Computed values

We ran r2SCAN on ordered YW0.5Mo0.5N3 (Fm-3m) and found that its density is 7.39 g/cm³, its energy above competing phases is 286 meV/atom, its cohesive energy is 5.94 eV/atom and its states at Fermi level is 0.27 per eV per atom.
When BiGa2O5 (P21/c) is calculated with r²SCAN+rVV10, the calculated band gap is 0.52 eV.
We ran r2SCAN on Be4Si2O7(OH)2 (Cmc21) and found that its net moment is 0.00 μB/atom.
When Y2AgCuO4 (Amm2) is calculated with r2SCAN, the volume is 13.1 Å³/atom.